Simulation summary

(110) Cd1 Po1 surface (F-43m), film thickness 14.2 Å by DFT-r2SCAN -> CBM depth below vacuum 4.28 eV
Tl3SeF (P21/m), (100) surface, 15.2 Å film by DFT-PBEsol -> CBM depth below vacuum 3.21 eV
Cd1 In1 Sb1 Se1, (11-20) film, thickness ≈ 9 Å, indices referred to the ordered cell, As substituted for the outermost Sb by HISS+SOC -> CBM depth below vacuum 3.87 eV
(11-20) As1 Cu1 Zn1 surface (P6_3mc), film thickness 8.2 Å by r²SCAN+SOC -> CBM depth below vacuum 4.23 eV
(110) Cu1 Sc1 Se1 Sr1 Te2 surface (Cmcm), film thickness 7.9 Å by DFT-HSE06 -> CBM depth below vacuum 3.37 eV
RbNaO (P4/nmm), (100) surface, 4.0 Å film by HLE17 -> CBM depth below vacuum 1.17 eV
(010) ordered Ga0.8Al0.2P0.8Sb0.2 surface (Cm), film thickness 5.9 Å by DFT-PBEsol -> CBM depth below vacuum 5.07 eV
(100) ordered Cs0.2Rb0.8Br surface (I4/mmm), film thickness 9.8 Å by DFT-PBEsol -> CBM depth below vacuum 1.64 eV
Al2 Te5 (C2/m), sheet, layer count 3 by HISS+SOC -> CBM depth below vacuum 3.63 eV
(11-20) Bi1 K1 S1 Se1 surface (R3m), film thickness 10.4 Å by DFT-r2SCAN -> CBM depth below vacuum 3.02 eV
(11-20) Hf1 N2 Zn1 surface (P3m1), film thickness 4.8 Å by HSE12 -> CBM depth below vacuum 1.91 eV
Fr1 Lu1 Se2, (11-20) film, thickness ≈ 8 Å, indices referred to the ordered cell, Tl substituted for the outermost Fr by BEEF-vdW -> CBM depth below vacuum 3.69 eV
(010) La1 O6 Sc1 Y2 surface (Cm), film thickness 3.7 Å by DFT-r2SCAN -> CBM depth below vacuum 1.22 eV
Cu1 O4 S1 (P2_1/m), sheet, layer count 3 by HISS (remark: not the ground state) -> CBM depth below vacuum 5.39 eV
Pt1 Se4 V1, P-for-Se substitution (P_Se) (site 3 of 4) in a sheet, x_P = 12.5% by HSEsol (remark: doubtful) -> CBM depth below vacuum 4.72 eV
kermesite (Sb2OS2) (P-1), sheet, layer count 2 by vdW-DF3-opt2 -> CBM depth below vacuum 3.91 eV
(100) Ca1 Cl2 Cs2 I2 surface (I4/mmm), film thickness 5.4 Å by DFT-r2SCAN -> CBM depth below vacuum 1.11 eV
(010) Cu1 La1 Se3 Sr1 surface (P2_1/m), film thickness 10.3 Å by DFT-PBEsol -> CBM depth below vacuum 3.70 eV
ordered Mg0.5Hg0.5I, (11-20) film, thickness ≈ 8 Å, indices referred to the ordered cell, Cl substituted for the outermost I by DFT (LDA) -> CBM depth below vacuum 3.43 eV
SnZnO2 (P-1), (001) surface, 13.3 Å film by DFT-PBEsol -> CBM depth below vacuum 3.85 eV
(110) Al2 Ge1 Te1 surface (I-42d), film thickness 19.0 Å by DFT-HSE06 -> CBM depth below vacuum 4.09 eV
(001) anticotunnite Li2O surface, film thickness 14.6 Å by rev-vdW-DF2 -> CBM depth below vacuum 1.51 eV
(11-20) Co1 Cu1 P2 Sr2 surface (P-6m2), film thickness 7.8 Å by MS1 -> CBM depth below vacuum 2.45 eV
(010) O3 V1 Zn1 surface (Cmcm), film thickness 10.2 Å by DFT-r2SCAN -> CBM depth below vacuum 4.41 eV